Calculated properties

formula  symmetry  system  method  remark  result
rhombohedral InSe  -  zinc incorporated on the selenium sublattice (Zn_Se) (site 2 of 2), 1 of 14 replaced  r²SCAN+D3(BJ)  doubtful  net μ_spin per cell 0.250 μB; highest spin moment of any atom 0.018 μB
Nb4Ru  R-3m  -  PET-OMAD-S (machine-learned potential)  -  VRH shear modulus G 65.35 GPa; isotropic Young's modulus in the Voigt–Reuss–Hill (VRH) scheme 175.6 GPa; elastic tensor component C11 267.4 GPa; elastic tensor component C12 143.9 GPa; elastic tensor component C13 151.6 GPa; elastic tensor component C33 258.7 GPa